First-principles data

When a Li atom occupying a Zn lattice site (LiZn) in monoclinic In2ZnAg2S5 (Cm) is calculated with r2SCAN with HSE06 band edges, the number of unpaired electrons (q = 0) is 1 and the number of unpaired electrons (q = -1) is 0.00.